Computed values

ZrBi in P4/nmm
functional: optB88-vdW
near-Fermi-level density of states (DOS, window half-width ≈ 0.4 eV): 0.580 states/eV per atom

LaYPt₂ in Amm2, #38, Zr substitutional on La (Zr_{La}), on 1 of 6 sublattice sites
functional: r2SCAN
near-Fermi-level density of states (DOS, window half-width ≈ 0.4 eV): 0.662 states/eV per atom

Y3AlN in Pm-3m, In substituting for Al, 1 in 8
functional: optB88-vdW
near-Fermi-level density of states (DOS, window half-width ≈ 0.4 eV): 0.385 states/eV per atom

L12 NbRu3 in Pm-3m, Ag substituting for Ru, 1 in 24
functional: PBEsol
near-Fermi-level density of states (DOS, window half-width ≈ 0.4 eV): 1.028 states/eV per atom

CoNiCu3Al5 in P4mm, Ga substituting for Al (site 5 of 5), 1 in 20
functional: r²SCAN+rVV10
near-Fermi-level density of states (DOS, window half-width ≈ 0.4 eV): 0.202 states/eV per atom
spin polarization ratio near the Fermi energy: 8.61 %
cell spin magnetic moment: 2.837 μB
maximum local spin moment: 0.864 μB

Y3C in Immm
functional: r2SCAN
near-Fermi-level density of states (DOS, window half-width ≈ 0.4 eV): 1.027 states/eV per atom
isotropic shear modulus μ (Hill approximation): 36.69 GPa
E_VRH: 90.89 GPa
ν (Hill average): 0.239
longitudinal sound speed in the polycrystalline material: 4.889 km/s
polycrystalline shear wave velocity: 2.864 km/s

HfOsP in P31m, #157, neutral missing Os atom (v_{Os}), cell size N_atoms = 27
functional: HSE06
near-Fermi-level density of states (DOS, window half-width ≈ 0.4 eV): 0.277 states/eV per atom

Pt8In in I4/mmm
functional: AM05
near-Fermi-level density of states (DOS, window half-width ≈ 0.4 eV): 1.005 states/eV per atom

PtPd₃Al₃Ge in R3, #146
functional: PBEsol
near-Fermi-level density of states (DOS, window half-width ≈ 0.4 eV): 0.265 states/eV per atom

BaPd6Sb4 in P-6m2, neutral Sb-on-Pd antisite (11-fold site), 33-atom cell
functional: PBEsol
near-Fermi-level density of states (DOS, window half-width ≈ 0.4 eV): 0.423 states/eV per atom

Mo3Ni2N in P4132, neutral H interstitial, 24-atom cell
functional: vdW-DF3-opt2
near-Fermi-level density of states (DOS, window half-width ≈ 0.4 eV): 0.578 states/eV per atom

Sc₂Pt₅Ge in Pbam, #55
functional: HSE06
near-Fermi-level density of states (DOS, window half-width ≈ 0.4 eV): 0.450 states/eV per atom

Zr₂NiPt in Pmc2₁, #26
functional: AM05
near-Fermi-level density of states (DOS, window half-width ≈ 0.4 eV): 0.850 states/eV per atom

CoNi₂Sb in P4/mmm, #123, Sn substitutional on Sb (Sn_{Sb}), 25% Sn-doped
functional: r²SCAN+rVV10
near-Fermi-level density of states (DOS, window half-width ≈ 0.4 eV): 0.866 states/eV per atom

Mo2Ru3Co2 in P3m1
functional: PBEsol
near-Fermi-level density of states (DOS, window half-width ≈ 0.4 eV): 1.057 states/eV per atom
spin polarization ratio near the Fermi energy: -7.10 %
maximum local spin moment: 1.557 μB

SbTe₅ in P2/m, #10
functional: r2SCAN
near-Fermi-level density of states (DOS, window half-width ≈ 0.4 eV): 0.409 states/eV per atom

TiMo4 in R-3m, Ta substituting for Ti, 1 in 7
functional: PBEsol
near-Fermi-level density of states (DOS, window half-width ≈ 0.4 eV): 0.565 states/eV per atom

Cu₉Al₂Ge in P4/mmm, #123, Sb substitutional on Ge (Sb_{Ge}), on 1 of 4 sublattice sites
functional: vdW-DF2
near-Fermi-level density of states (DOS, window half-width ≈ 0.4 eV): 0.340 states/eV per atom

Ti₆VSb₂ in P6̄2m, #189
functional: HSE06
near-Fermi-level density of states (DOS, window half-width ≈ 0.4 eV): 0.695 states/eV per atom

La₆PtSe₃S₂ in P1̄, #2, neutral C at an interstitial site (Cᵢ), cell size N_atoms = 36
functional: HISS
near-Fermi-level density of states (DOS, window half-width ≈ 0.4 eV): 0.402 states/eV per atom

BaTi4S8 in R-3m, Se substituting for S (site 1 of 2), 3.12% Se
functional: r2SCAN
near-Fermi-level density of states (DOS, window half-width ≈ 0.4 eV): 0.516 states/eV per atom

BaAu₄Bi in F4̄3m, #216, Pt substitutional on Au (Pt_{Au}), on 1 of 16 sublattice sites
functional: r²SCAN+SOC
near-Fermi-level density of states (DOS, window half-width ≈ 0.4 eV): 0.353 states/eV per atom

Hf3TiBi2P2 in P3m1
functional: HSE06
near-Fermi-level density of states (DOS, window half-width ≈ 0.4 eV): 0.255 states/eV per atom

HfZr3N2 in Cmmm
functional: PBEsol
near-Fermi-level density of states (DOS, window half-width ≈ 0.4 eV): 0.499 states/eV per atom

Sc₅BiTe₄ in Immm, #71, neutral antisite Bi on the Sc sublattice (Bi_{Sc}) (site 2 of 3), cell size N_atoms = 30
functional: HISS
near-Fermi-level density of states (DOS, window half-width ≈ 0.4 eV): 0.508 states/eV per atom

SnGe₅Si₈ in R3m, #160, neutral H at an interstitial site (Hᵢ), cell size N_atoms = 42
functional: LDA
near-Fermi-level density of states (DOS, window half-width ≈ 0.4 eV): 0.084 states/eV per atom

K₃Na₃Nb₈P₅O₃₅ in R32, #155, Cl substitutional on O (Cl_{O}) (site 6 of 7), on 1 of 35 sublattice sites
functional: LDA
near-Fermi-level density of states (DOS, window half-width ≈ 0.4 eV): 0.168 states/eV per atom

InB₂P₂As in P3m1, #156, Sb substitutional on As (Sb_{As}), on 1 of 4 sublattice sites
functional: r²SCAN+SOC
near-Fermi-level density of states (DOS, window half-width ≈ 0.4 eV): 0.122 states/eV per atom

AgCu₃ in P4/mmm, #123
functional: HSE06
near-Fermi-level density of states (DOS, window half-width ≈ 0.4 eV): 0.230 states/eV per atom

U4Te3O4 in I4/mmm
functional: PBEsol
remark: doubtful
near-Fermi-level density of states (DOS, window half-width ≈ 0.4 eV): 1.761 states/eV per atom
spin polarization ratio near the Fermi energy: 93.74 %

ScIn₂S₄ in Imma, #74, neutral missing S atom (v_{S}) (next to 2 In and 2 Sc), cell size N_atoms = 28
functional: LDA
near-Fermi-level density of states (DOS, window half-width ≈ 0.4 eV): 0.310 states/eV per atom

Zr₄AlC₂Sb in P6̄m2, #187
functional: HISS
near-Fermi-level density of states (DOS, window half-width ≈ 0.4 eV): 0.318 states/eV per atom